DFT results

rhombohedral CrSb3S8 in R-3m, rhombohedral
functional: DFT-HSE06
magnetic moment: 0.22 Bohr magnetons per atom

trigonal Ru4Co7Ni in P3m1, trigonal, platinum dopant on a ruthenium site (Pt(Ru)) (site 4 of 4), 8.33% Pt
functional: DFT-PBEsol
cell length a: 2.583 Å
lattice parameter c: 24.03 Å
mean distance between the dopant and its 12 nearest neighbours: 2.600 Å
atomic volume change ΔΩ/Ω0: 0.552 %